First-principles data

orthorhombic Na5(C2)(CN)(CN2) (Imm2) by r²SCAN → cell volume per atom 13.8 Å³/atom
monoclinic VP2O7 (P2_1) by r2SCAN+U → ρ 3.34 g/cm3, E_hull (compound itself excluded from the hull) 23 meV/atom
tetragonal ThFe2Si2 (I4/mmm), no spin by r²SCAN → ρ 8.54 g/cm3, E_coh 5.43 eV atom⁻¹, density of states at the Fermi level 0.65 per eV per atom
triclinic CsLuHfO4 (P-1) by r²SCAN → cell volume per atom 18.9 Å³/atom